Computed values

formula, symmetry, method, remark, photon energy hν at the 1 per micron onset of direct absorption [eV], calculated onset–gap separation (E_onset − E_gap) [eV], photon energy hν at the 10 per micron onset of direct absorption [eV], 589 nm absorption coefficient due to k-conserving transitions [per μm], maximum theoretical PV efficiency for a 0.5-micrometer-thick absorber (direct absorption only) [%]
lithium erbium indium chloride (LiErIn2Cl6), P21/c, r2SCAN+rVV10 shifted to the HSE06 gap, 4f levels left out, 4.34, 0.07, 4.60, 0.00, 0.0